## Sc₆ZnBi₂(10-10) slab (space group P-62m), 6.7 Å slab
DFT-r2SCAN results
density of states within about 0.2 eV of the Fermi level: 1.199 states/eV per atom

## TaFeB(10-10) slab (space group P-62m), 20.5 Å slab
DFT-r2SCAN results
remark: doubtful: the cells may be in different spin or electronic states, so their differences needn't come from the stated change
density of states within about 0.2 eV of the Fermi level: 0.586 states/eV per atom

## SbP₅(001) slab (space group P2₁/m), 16.3 Å slab
DFT-PBEsol results
density of states within about 0.2 eV of the Fermi level: 0.114 states/eV per atom

## Ta2Nb2CN (space group P3m1), (11-20) surface, 9.3 Å film
r2SCAN+rVV10 results
density of states within about 0.2 eV of the Fermi level: 0.610 states/eV per atom